VNiSi (#216) by DFT (PBEsol) → net moment 0.29 μB/atom
PtFe<sub>5</sub> (#164), in the unit cell of PtCu<sub>5</sub> by DFT (PBE) → net moment 0.69 μB/atom
Sr<sub>4</sub>Ni<sub>7</sub>Sn<sub>9</sub> (#115) by DFT (PBE) → net moment 0.00 μB/atom
CePtSi<sub>2</sub> (#63), (100) in-plane biaxial strain of -1% by DFT (PBE) → net moment 0.08 μB/atom
Ta<sub>2</sub>CrC<sub>2</sub> (#166), ferromagnetic order by DFT (PBE) → net moment 0.28 μB/atom
LiVNBr (#187), at 6 gigapascals by DFT-LDA → net moment 0.08 μB/atom
Co<sub>4</sub>InTl (#187), at 4 gigapascals by AM05 → net moment 0.63 μB/atom
Fe<sub>5</sub>Co<sub>2</sub>Pt<sub>2</sub>Ni (#123), +2% uniaxial deformation along [110] by DFT (PBEsol) → net moment 1.83 μB/atom
HfMoV<sub>2</sub>O<sub>8</sub> (#3) by DFT (PBEsol) → net moment 0.31 μB/atom
Co<sub>10</sub>NiIr (#156) by DFT-LDA → net moment 1.40 μB/atom
In<sub>2</sub>CdMnCl<sub>6</sub> (#146), in the unit cell of Ag<sub>2</sub>CdMnCl<sub>6</sub> by DFT (PBEsol) → net moment 0.50 μB/atom
Fe4Co3Ni (P4/mmm) by DFT (PBE) → net moment 2.10 μB/atom
V<sub>2</sub>O<sub>2</sub>Te (#109) by LDA+U → net moment 0.79 μB/atom
manganese bromide (MnBr<sub>2</sub>) (#12), at 4.5 gigapascals by rev-vdW-DF2 → net moment 0.00 μB/atom
MgMnSe<sub>2</sub> (#164) by PBE+U (remark: not the ground state) → net moment 1.25 μB/atom
RuCo2 (P-3m1) by DFT (PBEsol) (remark: not the ground state) → net moment 0.86 μB/atom
BeCo (Pm-3m) by DFT (PBEsol) → net moment 0.19 μB/atom
LiBaPrTeO<sub>6</sub> (#216) by HSE03 (remark: doubtful) → net moment 0.20 μB/atom
CoPt (#187), in the unit cell of CoCu by DFT (PBE) → net moment 1.01 μB/atom; vs experimental value: unstrained CoPt (L1_0, P4/mmm): saturation moment per atom 0.95 μB (sample only partially ordered, neutron diffraction)
TiYSc<sub>2</sub>O<sub>6</sub> (#155), at 15 gigapascals by DFT (PBE) → net moment 0.10 μB/atom
Mn<sub>3</sub>Au<sub>3</sub>O<sub>8</sub> (#155) by DFT (PBE) → net moment 0.78 μB/atom
MnCoNi (#107) by DFT (PBEsol) → net moment 0.00 μB/atom
Co2IrNiAs2 (P-62m) by DFT (PBE) → net moment 0.16 μB/atom
PtMn (P4/mmm) by WC → net moment 0.00 μB/atom